Simulation summary

1. HfO2/SiO2 bilayer on (001)-oriented Si0.75Ge0.25 epitaxially strained to the Si lattice, added O atom (bonded to 2 Si at 1.59 to 1.73 Å with an angle of 134°; 1.1 Å into the amorphous SiO2 from the Si0.75Ge0.25/SiO2 interface at the channel's upper face) at a Si dangling bond (backed by one Ge, one O and one Si) with added O (charge -1; 0.3 Å into the amorphous SiO2 from the Si0.75Ge0.25/SiO2 interface at the channel's upper face) in a stack: r²SCAN ΔSCF on HSE06 geometries (remark: atoms' shifts narrowly missed their lab check; one small model of the interface; the alloy is an ordered stand-in) O 1s CLS vs. the average BE in the interior of the defect-free a-SiO2 layer atop the channel -1.99 eV
2. amorphous In-Ga oxide (In:Ga = 2:1), O atom (neighbours In at 2.03 Å (which has 4 O), In at 2.04 Å (4 O), In at 2.12 Å (6 O); 1.82 Å from the defect) at an O vacancy (charge +2; the missing O was bonded to 3 In and 1 Ga; nearest metals In at 2.3 Å, Ga at 2.4 Å, In at 2.5 Å, In at 3.2 Å and Ga at 3.5 Å): LAK ΔSCF on r²SCAN geometries (remark: not checked against measurements; a learned potential made the glass; without the cell's charged background, about 0.2 eV higher per unit of positive charge) ΔEB(O 1s) with respect to the pristine-film O average 0.66 eV